First-principles data

[r2SCAN+rVV10] P63/mmc InSe(0001) on Cmc21 Cs2S3(110): work of separation = 0.21 J/m², shortest distance across = 3.36 Å, interface dipole = 0.75 eV